Calculated properties

Q: What does strained cells' levels (r²SCAN, without spin-orbit coupling) give for kesterite Cu2ZnGeS4 (space group I-4) (temperature: 600, bands: hse06, carriers: electrons, doping: 19)?
A: The electrons' deformation potential is 6.4 eV.

Q: What does strained cells' levels (r²SCAN, without spin-orbit coupling) give for Ag2CdS4Si (space group #7) (temperature: 600, bands: hse06, carriers: electrons, doping: 19)?
A: The electrons' deformation potential is 5.0 eV.

Task: estimate the strained cells' levels (r²SCAN, without spin-orbit coupling) result for Be2CuGaTe4 (space group #121).
Answer: electrons' deformation potential 0.7 eV

Q: What does strained cells' levels (r²SCAN, without spin-orbit coupling) give for Cu2InAlSe4 (space group I-4)?
A: The electrons' deformation potential is 5.4 eV.

Q: What does strained cells' levels (r²SCAN, without spin-orbit coupling) give for ordered Mg0.4Cd0.2Zn0.4Se (space group #44)?
A: The electrons' deformation potential is 4.3 eV.

Q: What does strained cells' levels (r²SCAN, without spin-orbit coupling) give for zinc-blende ZnS (space group F-43m)?
A: The electrons' deformation potential is 6.8 eV.

Q: What does strained cells' levels (r²SCAN, without spin-orbit coupling) give for Cd2HgTe3 (space group #36)?
A: The electrons' deformation potential is 5.6 eV.

Q: What does strained cells' levels (r²SCAN, without spin-orbit coupling) give for SeTeW (space group #164)?
A: The electrons' deformation potential is 2.0 eV.

Task: estimate the strained cells' levels (r²SCAN, without spin-orbit coupling) result for In2Ge2O7 (space group Fd-3m).
Answer: electrons' deformation potential 9.2 eV

Q: What does strained cells' levels (r²SCAN, without spin-orbit coupling) give for As4Cd3Cu2O16 (space group #1)?
A: The electrons' deformation potential is 1.2 eV.

Task: estimate the strained cells' levels (r²SCAN, without spin-orbit coupling) result for Ga4O8Sn (space group #12).
Answer: electrons' deformation potential 7.4 eV

Task: estimate the strained cells' levels (r²SCAN, without spin-orbit coupling) result for NaCl-type barium polonide.
Answer: electrons' deformation potential 3.2 eV